| Formula | Space group | System | expt. | Theory | Remark | E_form [eV atom⁻¹] |
|---|---|---|---|---|---|---|
| NZr | P63/mmc | - | NZr (Fm-3m): formation enthalpy = -87 kcal/mol (298 K) | DFT-PBE | - | -1.79 |
| Mg2BiNbN4 | I-4m2 | - | - | PET-OMat-S (machine-learned potential) | - | -0.36 |
| MgLa3 | Pm-3m | - | - | DFT-PBE | - | -0.05 |
| Bi2O6PbRu | Pmm2 | - | - | DFT-PBEsol | - | -0.91 |
| LaPtSb | F-43m | - | - | PET-OMat-S (machine-learned potential) | - | -1.16 |
| Au5Pd3 | P4mm | - | - | DFT-r2SCAN | doubtful: it includes the strain energy of another functional's geometry | -0.06 |
| ordered Ba0.5Sr0.5PbO3 | P4mm | - | - | MACE-MPA-0 (machine-learned potential) | - | -1.80 |
| Bi2Ru | Pnnm | - | - | rev-vdW-DF2 | - | 0.21 |
| Au7Bi3In3Sn2 | P3m1 | - | - | DFT-PBE | - | -0.07 |
| HfN3Zr2 | C2/m | C2/m order | - | DFT-PBE | doubtful: it includes the strain energy of another functional's geometry | -1.93 |
| HfSe4V | P2/m | - | - | DFT (LDA) | doubtful: it includes the strain energy of another functional's geometry | -0.96 |
| CoNiRu2Si8 | P4mm | - | - | DFT-PBE | - | -0.35 |
| Ba3Se6W | Fm-3m | - | - | DFT-PBEsol | - | -1.06 |
| double perovskite ScBa2TaO6 | Fm-3m | P4/mmm order with 100% unlike pairs | - | SevenNet-0 (machine-learned potential) | - | -3.24 |
| AlN3ScY | Imm2 | - | - | SevenNet-l3i5 (machine-learned potential) | - | -1.45 |
| ordered Ga0.5Al0.5BSb2 | Pmm2 | - | - | DFT (LDA) | - | 0.72 |
| SSe2Zn3 | Immm | - | - | TPSS | doubtful: it includes the strain energy of another functional's geometry | -0.46 |
| Ni3CoN | R3m | - | - | revTPSS | doubtful: it includes the strain energy of another functional's geometry | 0.36 |
| Se5SnZn4 | R-3m | - | - | DFT-PBEsol | - | -0.40 |
| ordered Mg0.4Cd0.6O | Imm2 | - | - | DFT-PBEsol | - | -1.68 |
| Fe2NaS4 | P2/m | - | - | DFT-PBEsol | doubtful: it includes the strain energy of another functional's geometry | -0.73 |
| AlCr2NbSe6 | R3 | - | - | DFT-PBEsol | - | -0.61 |
| Al2GaSb3 | Imm2 | - | - | DFT-r2SCAN | - | -0.24 |
| Cs2F6FeLi | P-3m1 | - | - | DFT-r2SCAN | doubtful: it includes the strain energy of another functional's geometry | -2.95 |